* trigonal Ba<sub>3</sub>CuGe<sub>5</sub> (P31m, no. 157): r2SCAN+rVV10 net moment 0.0 μB per atom
* cubic ZrPd<sub>2</sub>Cd (Fm-3m, no. 225): r2SCAN meta-GGA shear modulus 37 GPa, Young's modulus 103 GPa
* tetragonal Na<sub>2</sub>C<sub>2</sub> (P4<sub>2</sub>/mnm, no. 136), start: r²SCAN: GW (G₀W₀@r2SCAN) calculated band gap 7.1 eV
* LiLa2AsO6 (C2/m): HSE06 hybrid DFT calculated band gap 5.4 eV